Formula	Space group	System	Theory	Calculated occupied-unoccupied gap [eV]
β-moly disilicide	P6_222, no. 180	In_{Mo}, 1-in-9 replacement	DFT (PBEsol)	0.000
ZrSn3S7Se	P3m1, no. 156	neutral Li_{i}, 36-atom supercell	r²SCAN+D3(BJ)	0.000